Within HSEsol, Al5Sc4Mg(1 0 1) surface (space group P4/mmm) (12.5 Å slab) is found to have a calculated band gap of 0.00 eV.